First-principles data

Cl₆Na₂ScTl (R3), neutral Sc on the Tl site, 40-atom cell, chemical potentials of the pure elements | PET-OMat-S (machine-learned potential) | defect formation energy 0.42 eV
Al₅As₇In₃P (Cm), neutral interstitial P, 48-atom cell, chemical potentials of the pure elements | r2SCAN+D3(BJ)-ATM (remark: doubtful: it includes the strain energy of another functional's geometry) | defect formation energy 2.60 eV
Hf2FePdCu2Al2 (Pmm2), neutral Al vacancy, 32-atom cell, from the pure elements | DFT-r2SCAN | defect formation energy 3.52 eV
Mo₃S₁₀Ta₂, neutral Mo on the Ta site (site 2 of 2) in a sheet, 30-atom cell, chemical potentials of the pure elements | DFT-PBEsol (remark: doubtful: it relaxed to a cell whose proportions differ from the given one's by over 8%) | defect formation energy 0.44 eV
In₂N₆Sc₃Y (P2/m), neutral N vacancy (next to 4 In and 2 Sc), 24-atom cell, chemical potentials of the pure elements | DFT-HSE06 (remark: doubtful: it includes the strain energy of another functional's geometry) | defect formation energy 2.07 eV
HfSeTe (Cm), neutral Hf on the Te site (site 3 of 3), 27-atom cell, chemical potentials of the pure elements | HSE06+D3(BJ) (remark: doubtful: it includes the strain energy of another functional's geometry) | defect formation energy 4.01 eV
Ga₂Ir₃La₃ (P2₁/m), neutral Ga on the Ir site (8-fold site), 32-atom cell, chemical potentials of the pure elements | vdW-DF-C09 (remark: doubtful: it includes the strain energy of another functional's geometry) | defect formation energy 0.28 eV
CdK₂N₁₂ (C2/m), neutral O interstitial, 45-atom cell, chemical potentials of the pure elements | vdW-DF2 (remark: doubtful: it includes the strain energy of another functional's geometry) | defect formation energy -0.68 eV
Ga₂NTa₄ (Pbam), neutral Ga vacancy, 28-atom cell, chemical potentials of the pure elements | r2SCAN+SOC (remark: doubtful: it includes the strain energy of another functional's geometry) | defect formation energy 3.32 eV
CoNi₃Pt₄ (C2/m), neutral Ni on the Pt site (next to 6 Ni and 6 Pt), 24-atom cell, chemical potentials of the pure elements | PET-OMat-S (machine-learned potential) | defect formation energy 0.17 eV
TaRu5Al4 (P-1), neutral Al vacancy (site 1 of 2), 30-atom cell, from the pure elements | DFT-r2SCAN | defect formation energy 4.98 eV
Zr3Ti4NiSi8 (Pm), neutral Zr vacancy (site 2 of 3), 32-atom cell, from the pure elements | DFT-PBEsol | defect formation energy 3.67 eV
Al₁₂Sr (I4/mmm), neutral Al vacancy (site 3 of 3), 52-atom simulation cell, Al-rich chemical potentials | DFT-HSE06 (remark: doubtful: it includes the strain energy of another functional's geometry) | defect formation energy 0.45 eV
As₄Ga₃In (P3m1), neutral Ga vacancy (site 2 of 3), 32-atom cell, chemical potentials of the pure elements | GAM (remark: doubtful: it includes the strain energy of another functional's geometry) | defect formation energy 2.55 eV
Cl₃MoO (C2), neutral Cl vacancy (site 1 of 3), 30-atom cell, chemical potentials of the pure elements | r2SCAN+rVV10 | defect formation energy 3.16 eV
NaCrSe2 (P-3m1), neutral Na vacancy, 36-atom cell, from the pure elements | DFT (LDA) (remark: doubtful: it includes the strain energy of another functional's geometry) | defect formation energy 2.15 eV